Calculations on PtTiSc$_2$N (P4/mmm) with PET-OMat-S (machine-learned potential) yield a C44 of 71.12 GPa, a ν$_H$ of 0.291, a longitudinal acoustic velocity (polycrystalline average) of 5.630 km s⁻¹, an aggregate shear-wave velocity V$_S$ of 3.054 km s⁻¹ and a Debye characteristic temperature from elastic data of 405.6 K. Calculations on In$_2$V$_2$N (R-3m) with MACE-MPA-0 (machine-learned potential) (remark: doubtful: the cell is unstable against strain in DFT) yield a C44 of 30.74 GPa, a ν$_H$ of 0.317, a longitudinal acoustic velocity (polycrystalline average) of 4.441 km s⁻¹, an aggregate shear-wave velocity V$_S$ of 2.300 km s⁻¹ and a Debye characteristic temperature from elastic data of 308.0 K.